Formula & Case & Theory & Remark & Quadrupole coupling C_Q of ¹⁷O [MHz] & Field-gradient asymmetry η \\
\hline
low-density a-InGaZnO4 (ρ = 4.75 g/cm³) & O atom (bonded to 3 In; 3.77 Å from the defect) at interstitial H (charge -1; as a hydroxyl; nearest metals Zn at 2.6 Å, In at 2.8 Å, In at 2.8 Å, Zn at 2.9 Å and Zn at 3.1 Å) & DFT-r2SCAN & such values missed their lab check; a learned potential made the glass; it may ionize in a larger cell; metals trap two of the electrons, and in HSE06 such forms are almost never as stable as charge +1 & 6.08 & 0.64 \\